Calculated properties

| crystal | symmetry | method | interband part of Im ε(ω) at a photon energy of 3 eV | interband part of Im ε(ω) at a photon energy of 5 eV |
|---|---|---|---|---|
| Cs3Hg2CdBr9 | P-3m1 | r²SCAN+rVV10 | 1.6 | 2.6 |
| Zr2Ga3Al3 | Pmmm | r2SCAN | 21 | 14 |
| CaZn2GaGe | Imm2 | r2SCAN | 21 | 6.4 |
| NiAuS2 | R-3m | r2SCAN | 8.0 | 10 |